Calculated properties

When Rb3K3Au2O2 [P-4m2] is calculated with SevenNet-l3i5 (machine-learned potential), the bulk modulus is 18 GPa.
When Ru2Ir2Co [R3m] (+4.5% uniaxial strain along [0001]) is calculated with GGA-PBEsol, the density of states within about 0.2 eV of the Fermi level is 1.149 states/eV per atom, the spin polarisation near the Fermi level is -10.33 %, the largest spin moment on one atom is 1.523 μB, the energy relative to the unstrained cell is 43.83 meV/atom and the uniaxial stress, positive in tension is 22.82 GPa.
When Mn3Ir [P63/mmc] (+2.4% equibiaxial strain in (10-10)) is calculated with GGA-PBE, the density of states within about 0.2 eV of the Fermi level is 1.155 states/eV per atom, the energy relative to the unstrained cell is 22.59 meV/atom and the mean in-plane stress, positive in tension is 12.44 GPa.
When Co3NiSi8 [Pmmm] is calculated with LDA (VWN), the calculated band gap is 0.00 eV.
When InAlPAs [P3m1] is calculated with r²SCAN, the volume is 24.3 Å³ per atom.
We ran HSE06@PBE on Zn3O2S [Imm2] (under 12 GPa) and found that its calculated band gap is 1.94 eV.
We ran GGA-PBE on zinc-blende hafnium monocarbide [F-43m] and found that its volume is 16.1 Å³ per atom.
We ran GGA-PBEsol on CuAu-ordered GaAlN2 [P-4m2] (+3% biaxial strain in the (110) plane) and found that its lattice constant a is 3.136 Å, its lattice constant c is 4.555 Å, its density is 4.632 g/cm³, its mean distance to the nearest neighbour is 1.925 Å, its shortest distance from N to its first shell of neighbours is 1.912 Å and its longest distance from N to its first shell of neighbours is 1.964 Å.